Computed values

Si(100) (2×1) reconstructed surface with every dimer atom capped by one H, reaction Si-H* + Mo(NtBu)2(NMe2)2 → Si-NMe2* + MoH(NtBu)2(NMe2) (Mo(NtBu)2(NMe2)2 = bis(tert-butylimido)bis(dimethylamido)molybdenum), 2.36 nm² supercell, gas pressure 10 Pa
functional: transition-state theory on rev-vdW-DF2//r2SCAN+rVV10
remark: this method missed its lab check on sticking probabilities; a lower path may exist; with estimated vibrations
log10 of the forward rate constant from the adsorbed state (s⁻¹) at 250 °C: 4.8

β-Si$_3$N$_4$(0001) (surface groups per nm²: 6.0 Si-H, 6.0 NH), reaction Si-H* + Hf(NMe2)4 → Si-NMe2* + HfH(NMe2)3 (Hf(NMe2)4 = tetrakis(dimethylamido)hafnium), 1.50 nm² supercell, gas pressure 10 Pa
functional: transition-state theory on optB88-vdW//r2SCAN+rVV10
remark: r2SCAN+rVV10 missed its lab check on sticking probabilities; with estimated vibrations
log10 of the forward rate constant from the adsorbed state (s⁻¹) at 250 °C: -3.3

amorphous Si$_2$N$_2$O surface model with NH$_2$, OH and NH groups at respective areal densities of 1.7, 3.4 and 3.4 nm⁻², reaction N-H* + Mo(PhEt)2 → N-Mo(PhEt)(PhEt·H)* (Mo(PhEt)2 = bis(ethylbenzene)molybdenum), 1.18 nm² supercell, gas pressure 10 Pa
functional: transition-state theory on HSE06-D3(BJ)//r2SCAN+rVV10
remark: r2SCAN+rVV10 missed its lab check on sticking probabilities; a lower path may exist; crowded by its periodic images; its edge-sharing tetrahedra may be unusually reactive; one patch of a glass that a learned potential made; the slab has a lower form; with estimated vibrations
log10 of the forward rate constant from the adsorbed state (s⁻¹) at 250 °C: -11.5

amorphous SiO$_2$ with 4.1 OH per 100 Å² of surface, reaction O-H* + CoCp(CO)2 → O-Co(CO)2* + CpH (CoCp(CO)2 = dicarbonyl(cyclopentadienyl)cobalt) at a full inhibitor layer of acetic acid (bound by AcOH + OH* → C2H3O2* + H2O; 3.4 per nm²), 1.45 nm² supercell, gas pressure 10 Pa
functional: transition-state theory on ωB97M-V//r2SCAN+rVV10
remark: not checked against measurements; from a constrained structure, not a true saddle; one patch of a glass that a learned potential made; the slab has a lower form; with estimated vibrations
log10 of the forward rate constant from the adsorbed state (s⁻¹) at 250 °C: -16.7

pristine W(110), reaction HfCp(NMe2)3 → Hf(C5H5)(NMe2)2* + NMe2* (HfCp(NMe2)3 = (cyclopentadienyl)tris(dimethylamido)hafnium) at a full inhibitor layer of butyltrihydroxysilane (bound by Si(nBu)(OH)3 → SiC4H11O3* + ½ H2; 5.4 per nm²), 1.48 nm² supercell, gas pressure 10 Pa
functional: transition-state theory on optB88-vdW//r2SCAN+rVV10
remark: not checked against measurements; a surface atom is drawn up, over an unknown barrier; from a constrained structure, not a true saddle; with estimated vibrations
log10 of the forward rate constant from the adsorbed state (s⁻¹) at 250 °C: -91.5

pristine Cu(111), reaction [C4H9S]* + Hf(MeCp)2Me2 → Me* + [C4H9S]Hf(MeCp)2Me (Hf(MeCp)2Me2 = dimethylbis(methylcyclopentadienyl)hafnium) at a full inhibitor layer of butanethiol (bound by BuSH → C4H9S* + ½ H2; 6.1 per nm²), less one molecule per cell,, 1.48 nm² supercell, gas pressure 10 Pa
functional: transition-state theory on rev-vdW-DF2//r2SCAN+rVV10
remark: not checked against measurements; an inhibitor lifts off the surface, over an unknown barrier; from a constrained structure, not a true saddle; with estimated vibrations
log10 of the forward rate constant from the adsorbed state (s⁻¹) at 250 °C: -26.5

hydroxylated hexagonal La2O3(0001), with 10.0 OH per nm², reaction O-H* + Ru(tmm)(CO)3 → O-Ru(CO)3(tmm·H)* (Ru(tmm)(CO)3 = tricarbonyl(trimethylenemethane)ruthenium), 1.20 nm² cell, gas at 10 Pa
functional: transition-state theory on HSE06-D3(BJ)//r2SCAN+rVV10
remark: r2SCAN+rVV10 missed its lab check on sticking probabilities; includes a rearrangement of the surface; the saddle may be that of another motion; the slab has a lower form; the surface has many forms, and lower ones may exist; with estimated vibrations
log10 of the forward rate constant from the adsorbed state (s⁻¹) at 250 °C: 2.0

pristine Ru(0001), reaction [C4H9S]* + SiH(NMe2)3 → NMe2* + [C4H9S]SiH(NMe2)2 (SiH(NMe2)3 = tris(dimethylamino)silane) at a full inhibitor layer of butanethiol (bound by BuSH → C4H9S* + ½ H2; 5.7 per nm²), 1.57 nm² supercell, gas pressure 10 Pa
functional: transition-state theory on rev-vdW-DF2//r2SCAN+rVV10
remark: not checked against measurements; from a constrained structure, not a true saddle; with estimated vibrations
log10 of the forward rate constant from the adsorbed state (s⁻¹) at 250 °C: -52.9